DFT results

- trigonal MoS2Te2W (P3m1, No. 156), antimony atom occupying a sulfur lattice site (next to 3 Mo), doped with 12.5% antimony: vdW-DF-cx calculated energy of the lowest unoccupied state relative to the highest occupied state 0.000 eV
- orthorhombic MgTe3Zn2 (Imm2, No. 44), bismuth atom occupying a zinc lattice site, substitution level 1/10: DFT-HSE06 calculated energy of the lowest unoccupied state relative to the highest occupied state 1.221 eV, net μ_spin per cell 1 Bohr magnetons, largest atomic spin magnetic moment 0.350 Bohr magnetons
- trigonal Al2As3Ga2P (P3m1, No. 156), neutral arsenic-on-aluminum antisite defect (next to 1 As and 3 P), supercell size: 32 atoms: DFT-PBE calculated energy of the lowest unoccupied state relative to the highest occupied state 0.145 eV
- triclinic SSe3Sn2 (P-1, No. 2), neutral selenium vacancy (site 3 of 3), supercell size: 24 atoms: PBE+D3(BJ) calculated energy of the lowest unoccupied state relative to the highest occupied state 0.185 eV
- orthorhombic Ge7Sn (Pmm2, No. 25): DFT-PBE calculated energy of the lowest unoccupied state relative to the highest occupied state 0.000 eV
- monoclinic PdPtTe4 (P2_1/c, No. 14), neutral platinum vacancy, supercell size: 24 atoms: DFT-HSE06 calculated energy of the lowest unoccupied state relative to the highest occupied state 0.000 eV
- tetragonal Cd2SSe (P-4m2, No. 115), neutral cadmium vacancy (next to 4 Se), supercell size: 24 atoms: DFT (LDA) calculated energy of the lowest unoccupied state relative to the highest occupied state 0.000 eV
- Si3Ge2C3 (Cmm2), P substituting for Si (next to 3 C and 1 Si), 8.33% P: rSCAN calculated energy of the lowest unoccupied state relative to the highest occupied state 0.000 eV
- monoclinic Ge5N8Si (Cc, No. 9), carbon atom occupying a nitrogen lattice site (site 6 of 8), substitution level 1/16: HSE06@PBE calculated energy of the lowest unoccupied state relative to the highest occupied state 2.578 eV, net μ_spin per cell 1 Bohr magnetons, largest atomic spin magnetic moment 0.252 Bohr magnetons
- GaGe8Si3 (P1), middle pair: DFT-PBE calculated energy of the lowest unoccupied state relative to the highest occupied state 0.000 eV
- chalcopyrite CuGaSe2 (I-42d), Ag substituting for Cu, 1 in 8: BLYP calculated energy of the lowest unoccupied state relative to the highest occupied state 0.055 eV
- trigonal CdO4Zn3 (P3m1, No. 156), gallium atom occupying a zinc lattice site (site 3 of 3), 16.7% Ga doping, +0.75% biaxial strain in the (0001) plane: HSE06+D3(BJ) calculated energy of the lowest unoccupied state relative to the highest occupied state 0.000 eV